TiMoN2 in Imm2, (011) surface; r2SCAN meta-GGA; surface energy 2.91 J/m²
trigonal BiGeBO5 in P3_1, trigonal, (10-10)-oriented surface; r2SCAN meta-GGA; surface energy 0.73 J/m²
cubic WNaO3 in Im-3, cubic, (100)-oriented surface; r2SCAN meta-GGA; surface energy 1.23 J/m²
cubic RuTm in Pm-3m, cubic, (110)-oriented surface; r2SCAN meta-GGA; surface energy 1.84 J/m²
HfMnAs2 in P-3m1, (01-11) surface; r2SCAN meta-GGA; surface energy 1.10 J/m²
Cd2Be3Se4S in P21, (001) surface; r2SCAN+rVV10; surface energy 0.54 J/m²
monoclinic InPt in C2/m, monoclinic, (100)-oriented surface; r2SCAN meta-GGA; surface energy 1.02 J/m²
rhombohedral Pt2B in R3m, rhombohedral, (10-11)-oriented surface; r2SCAN meta-GGA; surface energy 1.19 J/m²
rhombohedral Hf8CaO17 in R3, rhombohedral, (2-1-13)-oriented surface; r2SCAN meta-GGA; surface energy 1.09 J/m²
hexagonal Mo2N (dimolybdenum nitride) in P6_3/mmc, hexagonal, (10-10)-oriented surface; r2SCAN meta-GGA; surface energy 2.87 J/m²
rhombohedral NbKTe2 in R3m, rhombohedral, (11-20)-oriented surface; r2SCAN+rVV10; surface energy 0.48 J/m²
hexagonal Nb2AlN3 in P6_3/mmc, hexagonal, (10-12)-oriented surface; r2SCAN meta-GGA; surface energy 2.95 J/m²
cubic BiNiPr in F-43m, cubic, (310)-oriented surface, spin-restricted; r2SCAN+rVV10; surface energy 1.32 J/m²
hexagonal Ti2BP in P6_3/mmc, hexagonal, (10-10)-oriented surface; r2SCAN meta-GGA; surface energy 1.85 J/m²
Nb5Si3 in I4/mcm, (101) surface; r2SCAN meta-GGA; surface energy 2.67 J/m²
monoclinic SnPb2Sr3Te6 in C2/m, monoclinic, (130)-oriented surface; r2SCAN meta-GGA; surface energy 0.35 J/m²